Calculated properties

compound  system  theory  remark  calculated gap between occupied and unoccupied bands of the doped supercell at the sampled k-points [eV]
sulfur-doped SiGe (F-43m) with a dopant concentration of 3.7×10²⁰ atoms/cm³ (1.56% of the silicon replaced)  ordered alloy, neutral dopants in a periodic supercell, undoped r2SCAN lattice parameters, -43m site symmetry, without SOC  HSE06 on r2SCAN geometries  not checked against measurements; another form is close in energy, and other methods may prefer it; its carriers are neither clearly free nor bound  0.173